Simulation summary

Calculations on a defect pair of selenium-site oxygen and tungsten-site niobium (O_Se–Nb_W) in 2H-WSe2 (2H polytype, at the measured lattice, charge -1, Cs symmetry, local vibrational mode: the 4th highest of 5, mostly of atoms other than the defect's O) with r²SCAN (remark: may lie within the host's longitudinal optical band) yield a harmonic vibrational wavenumber of 321 cm-1. Calculations on a defect pair of gallium-site silicon and gallium-site magnesium (Si_Ga–Mg_Ga) in wurtzite GaN (charge 0, C1 symmetry, local vibrational mode: the 8th highest of 9, in a phonon gap) with r²SCAN (remark: its lab check passed, but had no case like this) yield a harmonic vibrational wavenumber of 400 cm-1 and a wavenumber ν̃ in the harmonic approximation (Si-30 replacing Si-28 on the defect's Si site) of 395 cm-1.